First-principles data

[r2SCAN ΔSCF on r2SCAN+rVV10 geometries] SiO₂ (amorphous, 4.1 surface OH per nm²), O atom (in C3H9OSi; bonded to C and Si; accepting an H bond from O) of the adsorbed product of the step O-H* + SiHMe(OEt)2 → O-SiHMe(OEt)* + EtOH, adsorbed at a surface density of 0.69 × 10¹⁴ per cm² (remark: its lab check passed, but had no case like this; one small patch, and a learned potential made the glass; the surface is metastable, as it has a lower form; the product may have lower forms): O 1s binding energy (referenced to the vacuum level of the adsorbate-free surface, calibrated to one measured line) = 538.10 eV, O 1s relative binding energy (substrate line set to zero) = -0.11 eV, initial-state contribution to the O 1s core-level shift relative to the substrate peak = -0.03 eV, O 1s XPS shift due to final-state effects, measured from the substrate's own peak = -0.08 eV
[r2SCAN on r2SCAN+rVV10 geometries] fluorinated monoclinic HfO2(-111), with 18.3 F per nm², surface F atom (bonded to 3 Hf; 3.6 Å below the adsorbate-free surface's top heavy atom; one of 2 alike) beside intact adsorbed InMe3, coverage 0.76 per nm² (remark: the surface is metastable, as it has a lower form; partly dissociated, with a bond stretched by over 18%; at best metastable, as a reacted form is lower; a bond of the surface opens): atoms-in-molecules (AIM) charge on F in the ground state = -0.78 e, Bader charge on core-ionised F, counting the hole's positive charge = -0.06 e, max–min spread in initial-state F 1s chemical shifts among like atoms = 0.19 eV